Simulation summary

formula, space group, system, method, remark, result
dissociative electron attachment to gas-phase RhOI yielding RhI⁻ + O, -, -, r²SCAN-D4//ωB97X-D3(BJ), not checked against measurements, reaction threshold energy from thermochemistry at 0 K 2.58 eV
elementary step *SiO → *O + *Si on Mo(110), -, -, optB88-vdW//rev-vdW-DF2, the same calculation in rev-vdW-DF2 missed its lab check, activation energy from the adsorbed reactant 0.09 eV; ETS relative to the gas-phase reactant -3.16 eV
H2O2* → 2 OH* on Ni(111), -, -, r²SCAN+rVV10//rev-vdW-DF2, not checked against measurements, reaction energy with each species adsorbed separately -4.35 eV
β-Si3N4, -, "Si-site Mg next to Si-site P, charge -1, atom: P with 4 N at 1.57 to 1.68 Å, part of the defect", HSE06 ΔSCF on r²SCAN geometries, "such values missed their lab check, which had only other elements", P 2p core-level shift with respect to P_Si in the +1 charge state -1.43 eV
ZnInGaO4, R3m, In-site Gd, HSE06 hybrid DFT, this charge state isn't settled, "r_min(Gd–O), charge state q = 0 2.28 Å; Δr(Gd) from the lattice site, q = 0 0.17 Å"
clean InP(001)-2×4 with mixed dimers, -, "reaction As4(g) → As4* (adsorption of a growth species), 2.77 nm² cell", rev-vdW-DF2//r²SCAN+rVV10, not checked against measurements, adsorption energy E_ads (negative if bound) -0.88 eV
w-AlN, -, "N-site Si, q = -1, defect density 1×10²⁰ cm⁻³, without phonon-carrier scattering, orientational average", HSE06 (partly with r²SCAN force constants) + T-matrix and Boltzmann transport, the same calculation in r2SCAN missed its lab check on dopants that give free carriers; the defect's scattering is probably a little low; the change in the bonds probably reaches beyond the atoms calculated, lattice thermal conductivity κL at room temperature including only the force-constant perturbation of the defect 152 W/m·K
the gas-phase dissociative electron attachment e⁻ + Hf(MeCp)2 → Hf(MeCp) + MeCp⁻, -, -, ωB97M-V//ωB97X-D3(BJ), not checked against measurements; a ground state's spin is unsure, reaction threshold energy from thermochemistry at 0 K 2.85 eV